r²SCAN predicts that CdBeSe2 (Pna21) has a least principal strain coefficient in a field along the polar axis of -1.4 pC/N, a largest coupling of a shear thickness vibration of 0.6 %, a largest transverse coefficient e31,f of a clamped film of 0.17 C/m² and a largest harvesting figure e31,f²/ε of 0.3 GPa.
r²SCAN+rVV10 predicts that Cd$_5$OS$_4$ (Cmc2$_1$, no. 36) has a least principal strain coefficient in a field along the polar axis of -10.7 pC/N, a largest coupling of a shear thickness vibration of 12.39 %, a largest transverse coefficient e31,f of a clamped film of 0.75 C/m² and a largest harvesting figure e31,f²/ε of 6.0 GPa.